Computed values

Calculations on β-V2O5 in P2_1/m (+2.4% uniaxial strain parallel to [100]) with r2SCAN+D3(BJ) yield an energy relative to the unstrained cell of 3.068 meV/atom.

With PBEsol, we obtain for AlSb (-1.5% (110) biaxial strain) an energy relative to the unstrained cell of 4.573 meV/atom and a mean in-plane stress, positive in tension of -1.647 GPa.